Simulation summary

rev-vdW-DF2 run on Sn2BiSb3Te8 in Pm, sheet, 1 layer (remark: doubtful) finished: orientationally averaged effective hole mass (harmonic average) = 0.166 mₑ
DFT (PBE) run on NiRu, (101) film, about 8 Å thick ({111} on the underlying cubic axes) finished: unit cell dimension a = 2.595 Å, cell length b = 4.494 Å, nearest-neighbor distance averaged over all atoms = 2.496 Å, thickness between the outermost atoms = 6.378 Å
WC run on CaF2-type NiSi₂, Bi replacing Si (BiSi), 1 in 16 (remark: doubtful: it includes the strain energy of another functional's geometry) finished: substitution energy = 2.8 eV
r²SCAN+rVV10 run on trigonal ordered HfS₁.₇₅Se₀.₂₅ in #156, As replacing S (AsS) (site 2 of 3), 1 in 21 (remark: doubtful: it includes the strain energy of another functional's geometry) finished: substitution energy = 3.2 eV